Computed values

formula; system; functional; remark; binding energy Eb of the silicon 2p3/2 level with respect to the vacuum level of the surface without adsorbates (calibrated to one measured line) [eV]; Si 2p3/2 chemical shift referenced to the substrate's own Si 2p3/2 line [eV]; Si 2p3/2 XPS shift due to initial-state effects, measured from the substrate's own peak [eV]; final-state (screening) contribution to the Si 2p3/2 binding energy shift from the substrate line [eV]
hydrogen-passivated Si(111) surface with one H per outermost Si atom; "surface Si atom (bonded to 3 Si, and to Hf of the adsorbate; 0.2 Å above the adsorbate-free surface's top heavy atom) beside the adsorbed product of the step Si-H* + Hf(NEtMe)4 → Si-Hf(NEtMe)3* + HNEtMe, coverage 0.87 per nm²"; r2SCAN ΔSCF on r2SCAN+rVV10 geometries; "its lab check passed, but had no case like this; the product may have lower forms"; 103.61; -0.39; -0.40; 0.01